First-principles data

Compound	Space group	System	Theory	Remark	Result
gaseous ZnCl(acac)⁺	-	doublet, cation of: (acetylacetonato)chlorozinc	ωB97X-D3(BJ)	-	zero-point energy 3.062 eV
solid AlF₃	R-3c	etch reaction AlF3(s) + 3 HNMe2(g) → Al(NMe2)3(g) + 3 HF(g)	RPBE//r2SCAN+rVV10	only r2SCAN+rVV10 has a lab check's verdict	overall reaction energy per atom removed 5.20 eV
gas-phase dissociative ionization e⁻ + SiCl2(OMe) → SiCl2 + OCH3⁺ (rearranged) + 2 e⁻	-	-	PBE0-D3(BJ)//ωB97X-D3(BJ)	not checked against measurements	thermochemical threshold energy at 0 K 10.36 eV
amorphous SiO₂ surface with a free OH density of 1.4 nm⁻²	-	one impact of a neutral 5 eV H atom, incident along the normal, aimed at a point 0.1 Å from the highest Si atom, on a line that passes 1.28 Å from O at the top and 1.96 Å from H 0.1 Å above the top, slab at 0 K	r2SCAN molecular dynamics	one trajectory, not a mean; a learned potential made the glass	kinetic energy of the atoms that stay (at the run's end, after 79 fs) 0.35 eV; gain in potential energy (at the run's end, after 79 fs) 0.23 eV; energy carried off by the damping that stands for the surrounding solid (at the run's end, after 79 fs) 0.01 eV
adsorbed H atom on Si-precovered Mo(110), Si precoverage 10.7 × 10¹⁴ cm⁻²	-	in-plane cell area 1.12 nm²	rev-vdW-DF2	this method missed its lab check on clean surfaces	formation energy (against H2(g)) -0.48 eV; change in adsorption energy from the clean surface (positive if weaker) 0.23 eV
gaseous FeCp(SiH3)(CO)	-	name: carbonyl(cyclopentadienyl)(silyl)iron	ωB97M-V//ωB97X-D3(BJ)	not checked against measurements; a ground state's spin is unsure	adiabatic ionization energy (the cation is rearranged) 6.83 eV
Ir(hfac)(CO)2 adsorbed on Ir(211)	-	hfac: hexafluoroacetylacetonate	rev-vdW-DF2	this method missed its lab check on binding energies; some starts fell apart, so it may be short-lived	harmonic free energy of adsorption at 10 Pa (200 °C) -2.83 eV; harmonic free energy of adsorption at 10 Pa (300 °C) -2.53 eV; harmonic free energy of adsorption at 10 Pa (400 °C) -2.24 eV
C	Fd-3m	Te on C's site, charge +2, no free-carrier scattering, 1e20 defects/cm³	HSE06 (partly with r2SCAN force constants) + T-matrix and Boltzmann transport	the same calculation in r2SCAN missed its lab check on dopants that give free carriers; from a small supercell, whose images affect the defect strongly	lattice thermal conductivity at 200 K 662 W/(m K); lattice thermal conductivity at 400 K 475 W/(m K); lattice thermal conductivity at 600 K 438 W/(m K)
amorphous Ga2O3	-	O atom (bonded to 3 Ga; 3.50 Å from the defect) at interstitial H (charge -1; as a hydroxyl; nearest metals Ga at 2.0 Å, Ga at 2.5 Å, Ga at 2.5 Å, Ga at 3.1 Å and Ga at 3.7 Å)	r2SCAN	not checked against measurements; a learned potential made the glass; metals trap two of the electrons, and in HSE06 such forms are almost never as stable as charge +1; without the cell's charged background, about 0.2 eV higher per unit of positive charge; with the core hole its sign may differ	initial-state O 1s binding-energy shift (relative to its element's mean in the defect-free film) -0.51 eV; initial-state O 1s binding-energy shift (relative to the same atom without the defect) -0.57 eV
diamond cubic Si	Fd-3m	Mg on Si's site, charge -2, Td symmetry	r2SCAN	-	mean distance from Mg to 4 Si neighbours (for the defect's Mg, 64-site cell, one k-point) 2.487 Å; net spin moment 0 μB
gas-phase reaction P(OMe)3 + H2O → P(OH)(OMe)2 + MeOH	-	-	ωB97M-V//PBE0-D3(BJ)	not checked against measurements; the barrier from the reactants' complex may be much higher	activation enthalpy at 298 K (one step, from separated reactants) 152.1 kJ/mol; Gibbs energy of activation at 298 K and 1 bar (one step, from separated reactants) 201 kJ/mol; Gibbs energy of activation at 500 K and 1 bar (one step, from separated reactants) 234 kJ/mol; Gibbs energy of activation at 700 K and 1 bar (one step, from separated reactants) 266 kJ/mol
cubic hafnium nitride HfN	Fm-3m, No. 225	solute Mo atoms, chemical-potential range limited by precipitation of the pure elements or by vacancies forming spontaneously, without other compounds as competing phases	optB86b-vdW on r2SCAN geometries	the same calculation in r2SCAN missed its lab check	equilibrium activation energy of diffusion by Hf vacancies, from its most stable site (Hf-rich) 5.88 eV; equilibrium activation energy of diffusion by Hf vacancies, from its most stable site (N-rich) 4.22 eV